Simulation summary

Compound	Case	Theory	Remark	Reaction enthalpy at 298 K [kJ/mol]
the gas-phase ligand exchange Ru(dmpd)2 + AlCl3 → Ru(dmpd)Cl + Al(dmpd)Cl2	dmpd: 2,4-dimethylpentadienyl	PW6B95-D3(BJ)//ωB97X-D3(BJ)	not checked against measurements	127.1
gas-phase ligand exchange SiH(N(CH3)2)3 + Zn(C2H5)2 → SiH(CH2CH3)(N(CH3)2)2 + Zn(N(CH3)2)(C2H5)	-	PW6B95-D3(BJ)//ωB97X-D3(BJ)	not checked against measurements	31.1